Computed values

* YTeCl, sheet, on the lattice of BiTeCl: WC calculated minimum direct band gap 2.400 eV
* H6InGaN2F6 in Cm, no. 8, +2% equibiaxial strain in (001): HSE06@PBE calculated minimum direct band gap 6.746 eV
* Cs2Li4WO6 in P-3m1, no. 164: GGA-PBEsol calculated minimum direct band gap 3.096 eV
* SnPtS4 in P-4m2, no. 115: evGW@r2SCAN calculated minimum direct band gap 2.613 eV
* C4H6N2Te2Si in Pmmn, no. 59, pressure: 1 GPa: r2SCAN+D3(BJ) calculated minimum direct band gap 2.753 eV
* C8H7BrSe2 in P-1: DD-r2SCANH calculated minimum direct band gap 2.676 eV
* SiSe in Imma: HSE06+D3(BJ) calculated minimum direct band gap 0.769 eV
* In2Al4PSb5 in Cm, no. 8: HSE calculated minimum direct band gap 1.002 eV
* TiRuCoAl in Pmmm, no. 47: HSEsol (remark: doubtful) calculated minimum direct band gap 0.681 eV
* C5H8Cl8V2O5 in P21/c, no. 14, lattice fixed to that of C5H8Cl8Nb2O5: DD-r2SCANH calculated minimum direct band gap 3.211 eV
* Sr2AlNbO6 in Fm-3m, no. 225, +3% equibiaxial strain in (001): HSE calculated minimum direct band gap 4.425 eV, energy relative to the unstrained structure 20.56 meV atom⁻¹, mean in-plane stress σ∥ (positive = tensile) 8.824 GPa
* RbZn2I5 in C2, no. 5: HSE calculated minimum direct band gap 4.058 eV, hole effective mass (harmonic mean over directions) 1.051 m_0
* Ge3Cl2Br4 in P-3m1, no. 164, +1.2% equibiaxial strain in (0001): B3PW91 calculated minimum direct band gap 3.526 eV
* TiPd2O6 in P-31m, on the lattice of ZrPd2O6: GGA-PBEsol calculated minimum direct band gap 0.717 eV
* Ge4SPoTe2 in Fmm2, no. 42: HSE calculated minimum direct band gap 0.471 eV
* AuGaS2 in I-42d, on the lattice of AgGaS2: HSE calculated minimum direct band gap 1.041 eV, median optical transition energy 6.174 eV
* NaIn2GaI4 in P2/m, no. 10: HSE calculated minimum direct band gap 1.603 eV
* cubic CaSiO3 perovskite in Pm-3m, no. 221, under uniaxial strain of -4.5% in the [001] direction, other dimensions fixed: GGA-PBEsol calculated minimum direct band gap 5.716 eV
* SrRhO6Br in P312: revM11 calculated minimum direct band gap 7.777 eV
* Rb3Ag3As2 in R-3m, no. 166: WC calculated minimum direct band gap 1.342 eV
* Al4TeSeS2 in P1: HSE06+D3 calculated minimum direct band gap 2.095 eV
* HfOBr2 in R3m, no. 160, pressure: 0.5 GPa: HSE06+D3 calculated minimum direct band gap 3.478 eV
* AgAl3Bi2Se2 in P-4m2, at 2 GPa: r²SCAN calculated minimum direct band gap 0.215 eV
* CH3N3O2Se in P-1, no. 2: r2SCAN+D3(BJ) calculated minimum direct band gap 3.950 eV
* RbNbI5Cl in P1, no. 1: HSE calculated minimum direct band gap 1.330 eV
* RnF3 in P21/c: HISS+SOC calculated minimum direct band gap 3.671 eV
* Cd2InSbO6 in R3, +0.75% uniaxial strain along [0001]: sX-LDA calculated minimum direct band gap 2.225 eV
* Y2ScAlN4 in C2/m: PBE0 calculated minimum direct band gap 3.017 eV
* CuInSnTeSe3 in P1, no. 1, +2.4% uniaxial deformation along [010]: vdW-DF3-opt2 calculated minimum direct band gap 0.274 eV
* Au2SiSe3 in Cc, no. 9: r²SCAN calculated minimum direct band gap 1.506 eV
* Ag3AsS4 in Pmn21, +2.25% shear strain between [100] and [010]: MS-B86bl calculated minimum direct band gap 0.839 eV
* Ba2AlNbO6 in Fm-3m, no. 225, +2% (111) biaxial strain, out-of-plane dimension fixed: HSE calculated minimum direct band gap 4.460 eV, energy relative to the unstrained structure 12.39 meV atom⁻¹, mean in-plane stress σ∥ (positive = tensile) 8.060 GPa